First-principles data

1. MgCu₃Ga₂ (P6₃/mmc), Sn atom occupying a Mg lattice site, 1 out of 6: r2SCAN+SOC near-Fermi-level density of states (DOS, window half-width ≈ 0.4 eV) 0.289 states/eV per atom